Q: What does r²SCAN+SOC give for AgTi3 [Pm-3n] (-3% (001) biaxial strain)?
A: The N(E) within ~0.2 eV of E_F is 1.103 states/eV per atom, the strain-induced change in total energy is 25.52 meV/atom and the mean in-plane stress σ_∥ (positive = tensile) is -8.601 GPa.

Task: estimate the r²SCANh result for Ti3ZrS8 [R-3m].
Answer: calculated band gap E_g 0.45 eV

Q: What does GGA-PBEsol give for Sc3Sb2Se [P-3m1]?
A: The elastic stiffness constant C33 is 117.7 GPa, the elastic stiffness constant C44 is 63.74 GPa, the polarization-averaged intraband plasma energy is 3.415 eV, the ω_p (basal plane) is 3.768 eV, the intraband plasma energy for polarisation parallel to the c axis is 2.569 eV and the directionally averaged resistivity–mean free path product is 23.85 10⁻¹⁶ Ω m².

Task: estimate the PBEsol+SOC result for TaCrSr2O6 [I4/m] (remark: not the ground state).
Answer: net spin moment 0.30 μ_B/atom